Calculated properties

Within DD-RSH-CAM, interstitial Ag in Dy2O3 [Ia-3] (remark: the guest may have taken a host atom's site) is found to have a distance from the Ag atom to its nearest neighbour, O (charge -1) of 2.22 Å.
Ag in an interstitial position in fluorite cerium(IV) oxide was studied in DD-RSH-CAM (remark: this charge state isn't settled), where its distance from the Ag atom to its nearest neighbour, O (charge +3) equals 2.01 Å, its distance from the Ag atom to its nearest neighbour, O (charge +2) equals 2.15 Å, its distance from the Ag atom to its nearest neighbour, O (charge +1) equals 2.41 Å, its distance from the Ag atom to its nearest neighbour, O (charge 0) equals 2.42 Å and its distance from the Ag atom to its nearest neighbour, O (charge -1) equals 2.43 Å.
Ag on Be's site in wurtzite BeO [P63mc] was studied in DD-RSH-CAM, where its distance from the Ag atom to its nearest neighbour, O (charge 0) equals 1.98 Å, its displacement of the Ag atom from the lattice site (charge 0) equals 0.08 Å, its distance from the Ag atom to its nearest neighbour, O (charge -1) equals 2.07 Å, its displacement of the Ag atom from the lattice site (charge -1) equals 0.06 Å, its distance from the Ag atom to its nearest neighbour, O (charge -3) equals 2.10 Å and its displacement of the Ag atom from the lattice site (charge -3) equals 0.11 Å.